With r2SCAN+rVV10, we obtain for the reaction O-GaMe2* + NH2 → O-GaMe(CH2)* + NH3 (hydrogen abstraction by a radical; following O-H* + GaMe3 → O-GaMe2* + CH4; the grafted Ga is bonded to one O and one OH of the surface) on (101) face of α-cristobalite (SiO<sub>2</sub>) bearing 4.9 single silanols (≡Si–OH) per square nanometre (lateral cell size 1.63 nm²) (remark: not checked against measurements; a lower path may exist; depends by tenths of an eV on whether the radical is hydrogen-bonded; depends on whether the radical takes a hydrogen bond) a reaction barrier with respect to the adsorbed initial state of 0.65 eV, a transition-state energy relative to the separated reactants of 0.09 eV, a ΔE‡_rev (adsorbed products → TS) of 1.06 eV and an overall barrier for reaction and desorption, taken as the largest uphill energy difference from any earlier to any later state of 0.67 eV.